Computed values

GeSe, sheet, +3% biaxial strain in its plane / HSE06 / electron affinity (EA) 3.45 eV
AgInI2, sheet, +0.8% uniaxial strain along a shortest lattice vector / GGA-PBE / electron affinity (EA) 3.45 eV